{"compound": "monostrontium ruthenate", "space_group": "I4/mcm, tetragonal", "system": "hafnium-for-strontium substitution, 1/8 substitution", "method": "MS0", "density of states within about 0.4 eV of the Fermi energy [states/eV per atom]": 0.344, "spin polarization ratio near the Fermi energy [%]": -87.73, "total magnetic moment per cell [Bohr magnetons]": 14, "largest local magnetic moment (spin contribution) [Bohr magnetons]": 1.263}
{"compound": "Ba2MnWO6", "space_group": "I4/mmm", "system": "F substituting for O, 1 in 18", "method": "DFT-PBEsol", "remark": "not the ground state", "total magnetic moment per cell [Bohr magnetons]": 14, "largest local magnetic moment (spin contribution) [Bohr magnetons]": 4.075}
{"compound": "intermetallic Ti2NiAu", "space_group": "P4mm, tetragonal", "method": "HISS", "density of states within about 0.2 eV of the Fermi energy [states/eV per atom]": 0.462, "Fermi-surface average of vF [10⁵ m/s]": 4.233}
{"compound": "intermetallic Ti5RhCo4", "space_group": "P4/mmm, tetragonal", "method": "SevenNet-l3i5 (machine-learned potential)", "E_f [eV per atom]": -0.52}